Simulation summary

* Cr2 Mg1 Te5 Zr1 (space group #12): r2SCAN+rVV10 formation enthalpy -0.71 eV atom⁻¹
* Ag2 B1 Ga1 O4 (space group #2): r2SCAN formation enthalpy -1.49 eV atom⁻¹
* Cu2CrO5 (space group C2/m): r2SCAN+U formation enthalpy -1.24 eV atom⁻¹
* Co2 Hf1 O6 Zn1 (space group #5): r2SCAN+U formation enthalpy -2.07 eV atom⁻¹
* Al1 C2 Pa2 (space group #129): r2SCAN formation enthalpy -0.46 eV atom⁻¹
* Ge2 Mo1 O7 (space group #65): r2SCAN+rVV10 formation enthalpy -1.77 eV atom⁻¹
* La1 O2 Zn1 (space group #12): r2SCAN formation enthalpy -2.51 eV atom⁻¹
* Br6 Cs2 Sb1 (space group #225): HSEsol formation enthalpy -1.24 eV atom⁻¹ [observed: Br6 Cs2 Sb1 (I41/amd): formation enthalpy = -268.3 kcal/mol, or -1.293 eV/atom (298 K)]